{"formula": "Ru", "sg": "#194", "case": "ordered Nb-for-Ru substitution (1 per 16 Ru sites), cell formula Ru₁₅Nb, SG P6̄m2, charge 0, tensile axis [0001], other σij = 0", "xc": "PBEsol", "remark": "not checked against measurements; earlier instabilities weren't tested; the pure host has one before its peak", "theoretical tensile strength, taken at the first true-stress peak [GPa]": 41.4, "nominal tensile strain at the stress maximum [%]": 11.2, "solute-induced relative change in the host's ideal strength in tension [%]": -13.0}
{"formula": "Ir in place of one Co atom 0.9 Å below the Co/Si-terminated CoSi(100) surface", "xc": "r2SCAN+rVV10 on rescaled rev-vdW-DF2 geometries", "remark": "the same calculation in rev-vdW-DF2 missed its lab check on pure metals; the slab may have a lower magnetic state", "segregation energy ΔE_seg referenced to a like site 4.3 Å beneath the surface (negative values favour this site) [eV]": -0.60}
{"formula": "alpha-Al2O3", "sg": "R-3c", "case": "C on Al's site next to C on Al's site, charge +4, Ci symmetry, local vibrational mode: the 5th highest of 6, mostly of atoms other than the defect's C and C", "xc": "r²SCAN", "fractional contribution to the mode's kinetic energy from the largest contributor of 4 oxygen atoms 1.32 Å from the defect's carbon": 0.17, "mode kinetic energy fraction on O at 1.32 Å from the defect C atom (2nd highest value among 4 such neighbors)": 0.17, "kinetic energy distribution (KED) fraction for the 3rd most contributing of 4 O atoms located 1.32 Å from the defect C": 0.17, "4th largest fractional contribution to the kinetic energy of the mode among the 4 oxygen atoms 1.32 Å from the defect's carbon atom": 0.17, "kinetic energy distribution (KED) fraction for the more strongly contributing of 2 O atoms located 1.26 Å from the defect C": 0.15, "mode kinetic energy fraction on O at 1.26 Å from the defect C atom (lower value of 2 such neighbors)": 0.14}
{"formula": "amorphous In-Zn-O with In:Zn = 1:2", "case": "In atom (bonded to 6 O; 3.85 Å from the defect) at an O vacancy with two H 4.3 Å away (charge 0; as two H on metals; the missing O was bonded to 4 In; the metals nearest to the vacant site are In at 2.2 Å, In at 2.7 Å, In at 2.7 Å, In at 2.9 Å and Zn at 3.0 Å)", "xc": "r²SCAN", "remark": "not checked against measurements; a learned potential made the glass; includes a lasting rearrangement of the glass; with the core hole its sign may differ", "In 1s binding energy shift without final-state effects, relative to the In average in the defect-free film [eV]": 0.03, "defect-induced initial-state shift in the In 1s binding energy of the same atom [eV]": -0.11}
{"formula": "β-Si₃N₄(0001) terminated with 6.0 NH₂ and 6.0 NH groups per nm²", "case": "reaction N-H* + LaCp3 → N-La(C5H5)2* + CpH (first ligand exchange), cell area 1.50 nm²", "xc": "r2SCAN+rVV10", "remark": "not checked against measurements", "E(pre-reaction complex) − E(surface) − E(gas-phase reactant) [eV]": -1.23, "ΔE from infinitely separated reactants to infinitely separated products [eV]": 0.69, "net energy change from isolated reactants to isolated products at the most favorable site examined [eV]": 0.32, "reaction energy from isolated reactants to adsorbed products (before desorption) [eV]": 0.17, "desorption energy E_des of the gaseous product [eV]": 0.52}
{"formula": "borosilicate glass with four B to 15 Si (modelled as Si30B8O72)", "case": "one triplet O2 molecule, at one cell's lowest site, centred 3.13 Å from the nearest atom of the undisturbed glass, closest contact O to B 3.00 Å", "xc": "r2SCAN on r2SCAN+rVV10 geometries", "remark": "not checked against measurements; the glass is a bond-switching model; the search can miss sites where the gas takes an electron or reacts", "energy of solution from the gas phase (negative if energetically favourable) [eV]": -0.11}
{"formula": "reaction NiCp(NO)* → Ni(Cp)* + NO* on Al/Ni-terminated NiAl(110) precovered with 3.0 (Cp) per nm²", "case": "supercell area of 1.64 nm²", "xc": "rev-vdW-DF2", "breaking Ni-N bond distance at the TS [Å]": 2.79, "ν‡ (magnitude of the imaginary frequency, fixed slab) [cm⁻¹]": 82, "Bader charge on the adsorbate in the transition state (net) [e]": -2.16, "zero-point vibrational energy correction to the forward reaction barrier [eV]": -0.04}
{"formula": "charge-compensated Pr-doped tetragonal ZrO₂ (P42/nmc) with Pr on 18.8% of cation sites and vacancies on 4.69% of O sites", "case": "fully relaxed, single Zr₂₆Pr₆O₆₁ SQS", "xc": "LDA", "remark": "not checked against measurements; the tetragonal cell is distorted, and is tetragonal only on average; nearer to cubic than to tetragonal", "shortest axis of the pseudocubic unit cell [Å]": 5.130, "middle pseudocubic lattice parameter [Å]": 5.137, "maximum pseudocubic lattice parameter [Å]": 5.142}
{"formula": "HfZrO4", "sg": "Pc", "case": "La on Zr's site next to W on Hf's site, polar orthorhombic phase, Hf and Zr in alternate (001) planes, charge +1", "xc": "r²SCAN", "q_Bader(O) for one atom 3.7 Å from the defect center (higher of 2 distinct values at this distance) [e]": -1.23, "Bader atomic charge at a single O site (distance to defect centre: 3.9 Å) [e]": -1.32, "Bader atomic charge at a single O site (distance to defect centre: 4.2 Å) [e]": -1.33}
{"formula": "zinc-blende GaAs", "case": "As vacancy defect adjacent to a C dopant on an As site, charge +1, spin 1/2, about Cs symmetry, nucleus: Ga with 3 As at 2.44 to 2.45 Å, with the most spin", "xc": "HSE06", "remark": "this charge is never the stable one; the isotropic part lacks core polarization", "smallest-magnitude principal value of the ⁶⁹Ga hyperfine tensor [MHz]": 590, "⁶⁹Ga principal hyperfine coupling constant (second largest in magnitude) [MHz]": 591, "⁶⁹Ga principal hyperfine coupling constant (largest in magnitude) [MHz]": 787}
{"formula": "bare (001) surface of C54-TiSi₂", "case": "C atom (in C9H24N3Ti; bonded to 3 H and N; C-N 1.44 Å) of reacted Ti(NEtMe)4 (split into C9H24N3Ti (on Si and Ti) and C3H8N (on Ti)), adsorbed at a surface density of 0.64 × 10¹⁴ per cm²", "xc": "PBEsol ΔSCF on r2SCAN+rVV10 geometries", "remark": "not checked against measurements; the thin slab distorts; the surface is metastable, as it has a lower form; other products may be lower", "core-level C 1s binding-energy shift (relative to C bonded to 3 H and N in gaseous Ti(NEtMe)4, a mean over 4 such atoms, after adding the adsorbate-free surface's work function) [eV]": -1.14}
{"formula": "(101̄0) face of AlN whose topmost Al atoms each carry one NH₂ and whose topmost N atoms each carry one H", "case": "band of the Hf-N stretch of NH bonded to Al and Hf (one mode per cell) at the reacting site after the step N-H* + N-Hf(NH2)3* → (N)2Hf(NH2)2* + NH3 (earlier: HfCl4 binds at N-H and loses Cl as HCl, then NH3 replaces the grafted group's Cl with NH2, releasing HCl (three times)), 0.9 nm² surface cell", "xc": "r2SCAN+rVV10", "remark": "not checked against measurements; the product may have lower forms; less sure, as it couples to atoms that were held", "absolute IR intensity A per cell (E-field perpendicular to the surface) [km/mol]": 2.6}